First-principles data

## CuNi (space group C2/m), (100) surface plane, film thickness 16.2 Å
vdW-DF-C09 results
work function: 5.2 eV

## WNbTaC3 (space group I4mm), (110) surface plane, film thickness 4.4 Å
MS2 results
work function: 3.6 eV

## Ni2CoSi6 (space group I4/mmm), (100) surface plane, film thickness 7.6 Å
PBE results
work function: 4.9 eV

## Ni2LaGe2 (space group I4/mmm), (100) surface plane, film thickness 8.3 Å
PBEsol results
work function: 4.0 eV

## HfTiSi4 (space group F222), (110) surface, 8.4 Å film
PBE results
work function: 4.1 eV

## IrMn3 (space group P63/mmc), (10-10) surface plane, film thickness 8.9 Å
PBEsol results
remark: doubtful
work function: 5.0 eV

## PtCuO2 (space group Pmna), (110) surface, 4.9 Å film
PBEsol results
work function: 5.1 eV

## PtRuMn2P2 (space group Pmn21), (100) surface plane, film thickness 7.3 Å
r2SCAN results
work function: 4.8 eV

## NiCoB2 (space group Amm2), (010) surface plane, film thickness 4.3 Å
PBEsol results
work function: 4.9 eV

## SnFeMn2 (space group Ama2), (100) surface plane, film thickness 6.4 Å
PBE results
work function: 4.3 eV

## Al (space group Fm-3m), (111) surface plane, film thickness 11.6 Å
PBE results
work function: 3.9 eV
measured: work function = 4.32 eV (single crystal, (111) face, recommended from several methods)

## Fe2Ni (space group P-3m1), (0001) surface, 7.2 Å film
PBEsol results
work function: 4.0 eV

## Co2Ru (space group P-3m1), (0001) surface plane, film thickness 18.7 Å
vdW-DF-C09 results
work function: 4.9 eV

## ordered Hf0.5Zr0.5Si (space group P21/m), (010) surface plane, film thickness 3.8 Å
PW91 results
work function: 3.7 eV

## ordered Sc0.5In0.5N (space group R-3m), (10-10) surface plane, film thickness 5.6 Å
PBEsol results
work function: 4.6 eV

## VMoN2 (space group P63/mmc), (10-10) surface, 7.3 Å film
LDA results
work function: 5.1 eV

## alpha-Zr, (0001) surface plane, film thickness 15.5 Å
r2SCAN results
work function: 4.3 eV
measured: Zr (α, P63/mmc): work function = 4.05 eV

## GaSe, neutral gallium-on-selenium antisite defect (GaSe) in a sheet, 36 atoms per supercell
r2SCAN results
remark: doubtful
work function: 5.0 eV

## CaB6 (space group Pm-3m), (110) surface plane, film thickness 8.8 Å
PBEsol results
remark: doubtful: the k-mesh, or the interpolation on it, may be too coarse
work function: 5.1 eV
measured: CaB6 (Pm-3m): work function = 2.86 eV (thermionic emission)

## SnZrSe4, neutral selenium-on-tin antisite defect (SeSn) in a sheet, 36 atoms per supercell
PW91 results
work function: 6.0 eV

## Au2Mn (space group I4/mmm), (001) surface plane, film thickness 13.0 Å
LDA results
work function: 4.9 eV

## beta-ZrSi (space group Cmcm), (010) surface, 14.9 Å film
PBEsol results
work function: 3.3 eV

## Ru2WZr3Si3 (space group Amm2), (010) surface plane, film thickness 5.9 Å
PBEsol results
work function: 4.0 eV

## CuLaSrO4 (space group I4mm), (100) surface plane, film thickness 5.7 Å
r2SCAN results
work function: 4.4 eV

## MoW2Si6 (space group C222), (001) surface plane, film thickness 6.6 Å
PBE results
work function: 4.3 eV

## PdPt (space group P4/nmm), (100) surface, 4.1 Å film
PBE results
work function: 4.9 eV

## NiPtSi2 (space group Pmc21), (010) surface plane, film thickness 17.4 Å
PBEsol results
work function: 4.8 eV

## cubic SrSi2, (001) surface plane, film thickness 4.9 Å
AM05 results
work function: 2.9 eV

## ordered Zr0.4Ti0.6N (space group C2/m), (001) surface plane, film thickness 14.6 Å
PBE results
work function: 2.1 eV

## CaF2-type NiSi2, (111) surface plane, film thickness 12.4 Å
PBE results
work function: 4.5 eV
measured: NiSi2 (Fm-3m): work function = 5.03 eV

## GaSb (space group I-4m2), (100) surface plane, film thickness 8.2 Å
LDA results
work function: 4.7 eV
measured: GaSb (F-43m): work function = 4 eV (single crystal, (100) face, p-type)

## GePb2 (space group I-4m2), (100) surface plane, film thickness 7.0 Å
PW91 results
work function: 3.9 eV